elementary step Si2H6* → SiH3SiH2* + H* on F-covered Mo(110) with 7.1 preadsorbed F atoms per nm², slab cell with a surface area of 1.12 nm² by harmonic transition-state theory on RPBE//rev-vdW-DF2 (remark: the barrier may be far too high, as the path may not begin at the reactant's lowest pose; the layer rearranges into a higher form than its reference, and a lower one may exist) → log10 of the reaction probability per collision from the gas (300 °C, if the layer doesn't block it) 0.0